{"formula": "Ta6NiSn2", "sg": "P-62m, hexagonal", "xc": "r²SCAN", "average interband ε₂ between 800 and 2500 nm": 40}
{"formula": "Ba3Ir4Ga4", "sg": "I-43m, cubic", "xc": "r²SCAN", "single-crystal elastic constant C11 [GPa]": 144, "single-crystal elastic constant C12 [GPa]": 72.7, "single-crystal elastic constant C44 [GPa]": 34.1}
{"formula": "Na2PbCeBr8", "sg": "P2/m, monoclinic", "xc": "r²SCAN+rVV10", "average atomic basin volume of sodium from Bader analysis [Å³]": 9.7, "average atomic basin volume of lead from Bader analysis [Å³]": 25.4, "average atomic basin volume of cerium from Bader analysis [Å³]": 18.9, "average atomic basin volume of bromine from Bader analysis [Å³]": 41.3}
{"formula": "K2Ca2OsO6", "sg": "C2/m, monoclinic", "xc": "r²SCAN", "E_hull [meV per atom]": 52, "cohesive energy Ec [eV per atom]": 4.94, "volumetric mass density [g/cm³]": 4.22, "energy of formation including the spin-orbit interaction [eV per atom]": -2.123}
{"formula": "NiSnF6", "sg": "R-3, rhombohedral", "xc": "r²SCAN+U", "Pugh's ductility index (B/G)": 0.96, "vl [km/s]": 3.93, "vt [km/s]": 2.60, "average speed of sound [km/s]": 2.84, "T_Debye [K]": 360, "κL,min [W/mK]": 0.92}
{"formula": "LiAcNpO5", "sg": "C2/c, monoclinic", "xc": "r²SCAN", "electron DOS effective mass [m0]": 13, "conduction-band effective DOS at 300 K [cm⁻³]": 1.1e+21, "energy distance to the next-lowest conduction band with the same spin orientation [eV]": 0.03, "hole density-of-states effective mass [m0]": 37, "valence band effective density of states Nv at 300 K [cm⁻³]": 5.6e+21, "energy offset ΔE to the next same-spin valence band [eV]": 0.50}
{"formula": "AgGeTe3", "sg": "Cc, monoclinic", "xc": "r²SCAN+rVV10", "shortest Ge–Te bond length [angstrom]": 2.57, "shortest Ag–Te bond length [angstrom]": 2.76}
{"formula": "Fe6CoNi", "sg": "R-3m, rhombohedral", "xc": "r²SCAN", "Fe-3d N(EF) per eV per Fe atom": 0.17, "Co-3d N(EF) per eV per Co atom": 0.21, "Ni-3d N(EF) per eV per Ni atom": 0.11}
{"formula": "BaGa4Te7", "sg": "Pmn21, orthorhombic", "xc": "r²SCAN+rVV10", "shear modulus G [GPa]": 12.2, "modulus of elasticity [GPa]": 31.3, "Poisson's ratio": 0.28, "volumetric mass density [g/cm³]": 5.53, "bulk modulus [GPa]": 23.8, "elastic anisotropy index Aᵁ": 0.92}
{"formula": "orthorhombic neodymium cobaltate", "xc": "r²SCAN+U", "total magnetic moment μ_tot excluding 4f electrons [μB per formula unit]": 0.00}
{"formula": "SrInBi4", "sg": "Cmcm, orthorhombic", "xc": "r²SCAN+rVV10", "ε2 at 3 eV excluding the intraband (Drude) term": 8.1, "ε2 at 5 eV excluding the intraband (Drude) term": 5.1}
{"formula": "double perovskite La2MgHfO6", "xc": "r²SCAN", "Pugh's ductility index (B/G)": 1.88, "vl [km/s]": 5.95, "vt [km/s]": 3.32, "average speed of sound [km/s]": 3.70, "T_Debye [K]": 467, "κL,min [W/mK]": 1.3}